When a neutral Ir vacancy (VIr) (5-fold site) in Ir3TiLa2Si4 (#115) (30-atom host supercell, chemical potentials taken from the elemental phases) is calculated with hybrid DFT (HSE06) (remark: doubtful: it includes the strain energy of another functional's geometry), the energy of formation is 2.29 eV.

We ran r2SCANh on Pd at the Y position (Pd_Y) in wakefieldite (yttrium orthovanadate) (1 out of 8) and found that its computed largest Eg near the Fermi energy is 2.249 eV, its computed E_LUMO − E_HOMO is 2.249 eV, its total spin moment per cell is 1 μ_B and its maximum local spin moment is 0.615 μ_B. Experiment gives undoped YVO4 (I41/amd) a band gap of 3.5 eV (host of activated phosphor).

We ran DFT (r2SCAN) on Cd at the Mo position (CdMo) in molybdenum mononitride (MoN) (#156) (1 out of 18) and found that its DOS near EF (about ±0.4 eV) is 0.504 states/eV per atom.

We ran PET-OMAD-S (machine-learned potential) on Pt2RuSc3 (#164) (remark: doubtful: the cell is unstable against strain in DFT) and found that its G_VRH is 21.95 GPa, its E_Hill is 62.63 GPa, its elastic tensor component C11 is 209.3 GPa, its elastic tensor component C12 is 123.6 GPa, its elastic tensor component C13 is 96.93 GPa and its elastic tensor component C33 is 231.5 GPa.